Calculations on the etch step (*O)2Si(CH3)2 + HF(g) + H2O(g) → (*O)SiF(CH3)2 + *OH + H2O(g) (HF breaking the Si-O back bond, with H2O as the proton's relay) on amorphous SiO$_{2}$ slab with 4.1 Si-bound CH$_{3}$ groups per nm² of surface (Si center, neighbors before reaction O (1.64 Å), O (1.65 Å), C (1.84 Å) and C (1.85 Å), scission of the 1.65 Å bond, 1.45 nm² cell) with rev-vdW-DF2//r2SCAN+rVV10 (remark: not checked against measurements; a lower adsorbed state, with the proton already passed, may exist; one patch of a glass that a learned potential made; one site of one small amorphous model) yield a total binding energy of the two coadsorbed reactants relative to the free molecules and surface (negative if bound) of -1.07 eV.